{"formula": "bcc vanadium (110) surface", "case": "8.4 Å film", "xc": "DFT (PBEsol)", "⟨dNN⟩ [Å]": 2.457, "distance between the top and bottom atomic planes of the slab [Å]": 6.024, "minimum interatomic distance [Å]": 2.457}
{"formula": "PtNiGeSi (110) surface", "sg": "P4mm", "case": "4.7 Å film", "xc": "DFT (PBEsol)", "⟨dNN⟩ [Å]": 2.329, "distance between the top and bottom atomic planes of the slab [Å]": 2.628, "minimum interatomic distance [Å]": 2.250}
{"formula": "iron monoaluminide (FeAl)", "sg": "Pm3̄m", "case": "(110) surface plane, 8.0 Å film", "xc": "DFT (PBEsol)", "⟨dNN⟩ [Å]": 2.476, "distance between the top and bottom atomic planes of the slab [Å]": 6.542, "minimum interatomic distance [Å]": 2.462}
{"formula": "CrNbSe₄", "sg": "P2/m", "case": "isolated sheet, 1 layer", "xc": "rev-vdW-DF2", "⟨dNN⟩ [Å]": 2.516, "thickness t measured between outermost atomic centres [Å]": 3.264, "unit cell dimension a [Å]": 3.461, "lattice parameter b [Å]": 5.887}